Formula, Symmetry, Case, Method, Remark, Result, measured
monoclinic BaB₂S₄, Cc, (100) in-plane biaxial strain of +2.4%, PBEsol+D3, doubtful, harmonic mean of the directional hole effective masses 1.359 m_0, -
tetragonal CsAgO, I4/mmm, keeping the RbAgO lattice, PBE+D4, -, harmonic mean of the directional hole effective masses 1.710 m_0, -
cubic In₂Ge₂O₇, -, (110) in-plane biaxial strain of -1%, r2SCAN, doubtful, harmonic mean of the directional hole effective masses 1.794 m_0, -
orthorhombic Ta₂O₅, Cmmm, -, PBE, -, harmonic mean of the directional hole effective masses 2.119 m_0, -
cubic Cs₂AgSbI₆, Fm3̄m, -, PBE, -, harmonic mean of the directional hole effective masses 0.331 m_0, -
paraelectric SbSI, Pnma, "+2.4% uniaxial deformation along [010], cell otherwise fixed", rev-vdW-DF2, doubtful, harmonic mean of the directional hole effective masses 0.577 m_0, -
cubic NaMgLaMoO₆, F4̄3m, -, PBE, doubtful, harmonic mean of the directional hole effective masses 1.546 m_0, -
rhombohedral PbZnSSe, R3m, -, PBEsol, -, harmonic mean of the directional hole effective masses 0.617 m_0, -
Mg2ZrGeO6, R3, -, PBE, doubtful, harmonic mean of the directional hole effective masses 1.732 m_0, -
cubic MgO, Fm3̄m, under uniaxial strain of +2% in the [111] direction, r2SCAN, -, harmonic mean of the directional hole effective masses 0.893 m_0, -
orthorhombic Cs₂Pb₂Br₃I₃, Cmmm, -, PBE, -, harmonic mean of the directional hole effective masses 0.151 m_0, -
ordered ZrS₀.₅Se₁.₅, -, two-dimensional (2D) nanosheet, r2SCAN, doubtful, harmonic mean of the directional hole effective masses 1.343 m_0, -
trigonal Cs₂AgGaCl₆, P3̄m1, under uniaxial strain of +1.6% in the [0001] direction, SCAN, doubtful, harmonic mean of the directional hole effective masses 4.886 m_0, -
trigonal PbTi₂SiO₈, P3m1, at 2 GPa, LDA, doubtful, harmonic mean of the directional hole effective masses 1.897 m_0, -
15R-SiC, R3m, "+1% uniaxial deformation along [0001], cell otherwise fixed", PBEsol, -, harmonic mean of the directional hole effective masses 0.693 m_0; strain-induced change in total energy 1.744 meV per atom; stress along the uniaxial loading direction (positive for tension) 5.395 GPa, unstrained SiC (phase not stated): hole mass = 1 m_e (mean value)
orthorhombic MgHg₂Zn₂S₅, Imm2, -, PBEsol, -, harmonic mean of the directional hole effective masses 0.317 m_0, -